the reaction CH2C(C)CHO* + O* → CH2C(C)CO* + OH* on Ru(10-15) by harmonic transition-state theory on r2SCAN+rVV10//rev-vdW-DF2 (remark: the same calculation in rev-vdW-DF2 missed its lab check on barriers) → log10 of the forward rate constant in s⁻¹ at 200 °C, per site at unit coverages -4.2, log10 of the forward rate constant in s⁻¹ at 300 °C, per site at unit coverages -1.2, log10 of the forward rate constant in s⁻¹ at 400 °C, per site at unit coverages 0.9, common logarithm of the rate constant of the back reaction in s⁻¹ per site, at 300 °C and unit coverages -0.1
gas-phase DI channel e⁻ + OsOCl₄ → 2e⁻ + OsOCl₃⁺ + Cl by B2GP-PLYP-D3(BJ)//ωB97X-D3(BJ) (remark: not checked against measurements) → 0 K thermochemical limit for the reaction 11.61 eV
InGaZnO₄ in a low-density amorphous state at 4.75 g/cm³, Ga atom (neighbours O at 1.81, 1.82 and 1.83 Å; nearest metal In at 3.14 Å; 1.89 Å from the defect) at an O vacancy (charge +1; the missing O was bonded to 2 In and 1 Ga; nearest metals Ga at 1.9 Å, In at 2.0 Å, In at 2.5 Å, Ga at 3.3 Å and In at 3.7 Å) by LAK on r2SCAN geometries (remark: a learned potential made the glass; this form is never the stable one in HSE06) → atomic s spin population ρ_s in the PAW sphere 0.025 electrons, l = 1 projected spin population in the atom's PAW augmentation sphere 0.050 electrons, net spin of d character in the atom's projector augmented-wave sphere 0.013 electrons
reaction 2 NH2* → NH3* + NH* on N/Ti-terminated TiN(100) by RPBE//rev-vdW-DF2 (remark: not checked against measurements) → Δ_rE for separately adsorbed species 0.42 eV
lanthanum- and germanium-doped Pca2_1 Hf₀.₅Zr₀.₅O₂ with the two dopants on 6.25% and 3.12% of the cation sites respectively and 1.56% of the O sites vacant for charge compensation, stress-free, one quasi-random Zr15Hf14La2GeO63 cell, single domain, axis 1 the long one and 3 along the polarization as counted from fluorite by GGA-PBEsol (remark: not checked against measurements) → d33 -2.0 pm/V, d31 -1.8 pm/V, d32 -2.0 pm/V, d15 -1.1 pm/V, d24 11.1 pm/V, effective piezoelectric coefficient d33,f of a clamped film along c -3.32 pm/V
molybdenite (MoS₂) (P6₃/mmc), Ti at an interstitial site by HSE (remark: a lower state may be missing; a less sure level; less sure for a partly filled d or f shell; a charge may not be stable; this method missed its lab check) → trap level E_t − E_v (3+/2+) 0.06 eV, trap depth E_c − E_t (3+/2+) 1.39 eV
SiCl₃⁻ + NSi₂H₆ channel of dissociative attachment to SiCl₃(NSi₂H₆) in the gas phase by r2SCAN-D4//ωB97X-D3(BJ) (remark: not checked against measurements) → 0 K thermochemical limit for the reaction 1.87 eV
amorphous mixed oxide of indium, gallium and zinc in the atomic proportions 1:3:6, Zn atom (bonded to 4 O; 3.25 Å from the defect) at an O vacancy holding one H (charge +1; as H on metal; the missing O was bonded to 1 Ga and 3 Zn; nearest metals Zn at 1.7 Å, Zn at 1.9 Å, Zn at 2.2 Å, Ga at 2.9 Å and Zn at 2.9 Å) by LAK on r2SCAN geometries (remark: such values missed their lab check; a learned potential made the glass) → C_Q (e²qQ/h) of ⁶⁷Zn 21.3 MHz
a-Si₃N₄, reaction Si-N + H2 → Si-H + H-N of one molecule with one Si-N bond, at one 1.66 Å bond picked for a low transition state and for a low product, with the attacked Si bonded to 4 N, and the leaving N to 2 Si at an angle of 113° to the bond by r2SCAN+rVV10 (remark: barely checked against measurements; a learned potential made the glass; probably about 0.2 eV too low, to judge by coupled cluster on molecules; the attacked bond doesn't fully break) → energy of the transition state with respect to the separated reactants (free molecule and glass) 1.78 eV, activation energy E_a from the lowest-energy pre-reaction state at the bond 0.16 eV
(100)-(2×1) Si₀.₅Ge₀.₅ with a single H on each dimer atom, having adsorbed 4.9 HF per nm², 1.23 nm² cell by r2SCAN+rVV10 (remark: a rebuilt layer, which a real surface needn't reach; from a provisional projection; one random arrangement of the alloy) → pre-modification ⟨ICOHP(Si–Ge)⟩ over unbroken backbonds of outward-displaced surface Si coordinated by 3 added F -5.14 eV, average ICOHP of the intact Si–Ge back bonds after modification for a lifted surface Si atom bonded to 3 added F -6.21 eV
Si (Fd-3m), in tension along [210], other stresses relaxed by r²SCAN → energy relative to the unstrained structure at 15% tensile strain 189.7 meV per atom, energy relative to the unstrained structure at 17.5% tensile strain 247.7 meV per atom, energy relative to the unstrained structure at 20% tensile strain 308.5 meV per atom, energy relative to the unstrained structure at 22.5% tensile strain 369.6 meV per atom, energy relative to the unstrained structure at 25% tensile strain 429.6 meV per atom
GaAs, Mo dopant on a Ga site, charge -1, no free-carrier scattering, 1e20 defects/cm³ by PBEsol (partly with r2SCAN force constants) + T-matrix and Boltzmann transport (remark: the same calculation in r2SCAN missed its lab check on dopants that give free carriers; the change in the bonds probably reaches beyond the atoms calculated; from a small supercell, whose images affect the defect strongly; sensitive to a small gap between the defect's levels) → lattice thermal conductivity κ_L at 300 K in the mass-only approximation for defect scattering 33.8 W/m-K
YAG (Al₅Y₃O₁₂) (Ia3̄d), Ru at an interstitial site by HSE → closest ruthenium–oxygen distance, charge state +5 1.83 angstrom, closest ruthenium–oxygen distance, charge state +4 1.81 angstrom, closest ruthenium–oxygen distance, charge state +3 1.91 angstrom, closest ruthenium–oxygen distance, charge state +2 2.00 angstrom, closest ruthenium–oxygen distance, charge state +1 2.00 angstrom, closest ruthenium–oxygen distance, charge state 0 2.08 angstrom
reaction Ta(N(CH3)2)3(NH2)* → Ta(N(CH3)2)3* + NH2* on N-terminated ε-TaN(10-11) by optB88-vdW//rev-vdW-DF2 (remark: the same calculation in rev-vdW-DF2 missed its lab check; a much lower path may exist) → E_TS − E_IS, with the adsorbed reactant as initial state 1.27 eV
siloxane-bridged α-quartz SiO₂(0001) with 7.0 HBr/nm² adsorbed on the bare surface, reaction HBr(g) → HBr(surface, split or whole), 1.44 nm² cell by rev-vdW-DF2//r2SCAN+rVV10 (remark: not checked against measurements; a rebuilt layer, which a real surface needn't reach) → mean differential reaction energy over the range from zero to this coverage -0.47 eV, mean differential reaction energy over the coverage step from 4.9 per nm² to this coverage 0.07 eV
gaseous CrO2H(OiPr), name: hydrido(isopropoxo)dioxochromium by binary-encounter-Bethe (BEB) theory on Hartree-Fock orbitals with an ωB97M-V threshold (remark: not checked against measurements; its ionization threshold is unsure; Hartree-Fock's electronic state may differ from DFT's) → σ_max (total electron-impact ionization) 14.4 Å², electron energy at the peak of the ionisation cross section 92 eV
initially clean α-Al₂O₃(0001) surface after adsorption of 0.7 HBr molecules per nm², 1.37 nm² cell by r2SCAN+rVV10 → E_vac(modified) − E_vac(unmodified), each relative to the potential deep in the slab 0.69 eV
displacement of 2 H₂O from [Hf(OH)₂(H₂O)₆]²⁺(aq) by NH₂OH(aq) to form [Hf(NH₂O)(OH)(H₂O)₅]²⁺(aq), ligand, in any protonation state: hydroxylamine by ωB97M-V/SMD//B3LYP-D4 with 12 explicit outer waters plus a DLPNO-CCSD(T) correction found without them (remark: not checked against measurements, and ωB97M-V/SMD's mean absolute error on binding constants is 1.8 log units) → log_10 K (25 °C) 6.2
Ta((CH3)3CN)(N(CH3)2)3 adsorbed on Al-terminated Al3Ta(110) precovered with 15.1 H per nm², 1.86 nm² cell by rev-vdW-DF2 (remark: this method missed its lab check on clean surfaces; it binds differently on the clean surface) → change in adsorption energy relative to the clean surface (positive = weaker binding) 1.49 eV
HfZrO4 (P21), C on O's site, an ordered alloy, on the 2a site with 2 Zr + 2 Hf + 4 O neighbours at a mean 2.38 Å by r²SCAN → no. of unpaired electrons for defect charge -2 0.0
InP (F4̄3m), P-site Se at the (111) ISF, charge +1 by r2SCAN (VASP) (remark: not checked against measurements; uncertain by about 0.005 eV from the potential step across the fault) → dopant segregation energy at the site closest to the fault plane, taken from the side of the polar fault with the lower dopant energy, negative values meaning segregation is favored 0.008 eV, dopant segregation energy at the most favorable site near the fault, taken from the side of the polar fault with the lower dopant energy, negative values meaning segregation is favored -0.007 eV
aq. reaction forming Zr(OH)₃(ONH₂) plus Zr(OH)₄ from NH₂OH plus Zr(OH)₃(OZr(OH)₃), undissociated molecules at 1 mol/L in pure water, no explicit solvent by r2SCAN-D4/SMD//B3LYP-D4 (remark: checked against only a few measurements) → reaction free energy at 25 °C -16.1 kJ mol⁻¹
Os (P6₃/mmc), (0001) I3 (T2) stacking fault by RPBE on r2SCAN geometries (remark: not checked against measurements) → fault energy per unit area 879 mJ/m²
Si–H bond scission by F⁻(aq) in the silicon model cluster SiH(SiH₃)₂–H, 1 further explicit water, etchant at 1 mol/L, associative path by PBE0-D3(BJ)/SMD//B3LYP-D4 (remark: this method missed its lab check; the change with temperature is unreliable; with so few waters the separated reactants lie too high, so the etchant seems too reactive) → decadic logarithm of the Eyring–Polanyi rate per bond in s⁻¹ at 80 °C with etchant at 1 mol dm⁻³ 0.4
monoclinic HfO₂, missing O atom neighboring an Al dopant on a Hf site, in its lowest form at each charge by HSE (remark: not checked against measurements) → formation energy relative to the unstrained crystal at -1.5% hydrostatic volume strain, charge -1, Fermi energy at the valence band edge -92 meV, formation energy relative to the unstrained crystal at +1.5% hydrostatic volume strain, charge -1, Fermi energy at the valence band edge 100 meV, ΔE_form (-2% biaxial strain, (001) plane, q = -1, E_F at VBM) -298 meV, ΔE_form (+2% biaxial strain, (001) plane, q = -1, E_F at VBM) 184 meV, formation energy relative to the unstrained crystal at -1% strain under [100] uniaxial stress, charge -1, Fermi energy at the valence band edge 12 meV, formation energy relative to the unstrained crystal at +1% strain under [100] uniaxial stress, charge -1, Fermi energy at the valence band edge -11 meV
Al self-interstitial diffusion along the Σ5(310)[001] symmetric tilt grain boundary of CsCl-type RhAl by RPBE (remark: not checked against measurements) → segregation energy of the defect from the RhAl lattice interior (negative = trapped at the boundary) -6.78 eV
the gas-phase dissociative ionization e⁻ + TiCl3 → TiCl2 + Cl⁺ + 2 e⁻ by ωB97M-V//ωB97X-D3(BJ) (remark: not checked against measurements) → 0 K thermochemical limit for the reaction 17.37 eV
gaseous HfCl3 by ωB97M-V//PBE0-D3(BJ) → spin multiplicity of the lowest-energy spin state 2
N₂H₄* → NH₂NH* + H* on ethylbenzene-precovered Mo(110) (1.7 molecules/nm²), 1.75 nm² cell, PhEt: ethylbenzene by r2SCAN+rVV10//rev-vdW-DF2 (remark: the same calculation in rev-vdW-DF2 missed its lab check on clean surfaces' barriers; the search may have missed a lower arrangement of the layer; the clean surface's cell may differ in width) → coverage-induced shift of the transition-state energy from its clean-surface value, both relative to the gas phase 0.36 eV
the gas-phase dissociative ionization e⁻ + ZrCl4(OMe2) → ZrCl4⁺ + Me2O + 2 e⁻ by B2GP-PLYP-D3(BJ)//ωB97X-D3(BJ) (remark: not checked against measurements) → 0 K thermochemical limit for the reaction 12.10 eV
bare Ir(111) surface, Si atom (in SiH; bonded to H, and to 3 Ir of the surface) of reacted SiH4 (split into SiH (on Ir) and 3 × H (on Ir)), coverage 0.98 per nm² by PBEsol ΔSCF on r2SCAN+rVV10 geometries (remark: not checked against measurements; other products may be lower) → Si 2p3/2 binding energy shift relative to Si bonded to 4 H in gas-phase SiH₄, with the work function of the adsorbate-free surface added -1.52 eV
4H-SiC, Y dopant on a Si site, 4H polytype, quasi-cubic (k) Si site, charge -1, no free-carrier scattering, 1e20 defects/cm³, averaged over directions by r2SCAN + T-matrix and Boltzmann transport (remark: this method missed its lab check on dopants that give free carriers; the defect's scattering is probably a little low) → k_L (T = 200 K) 239 W/m-K, k_L (T = 400 K) 121 W/m-K, k_L (T = 600 K) 85.2 W/m-K